Computed values

Q: What does PBEsol give for stannite Ag2CdSnSe4?
A: The c44 is 19.40 GPa, the isotropic Poisson ratio (VRH) is 0.384, the vL (polycrystal) is 3.509 km/s, the vt (polycrystal) is 1.526 km/s and the Debye temperature from elastic constants is 170.5 K.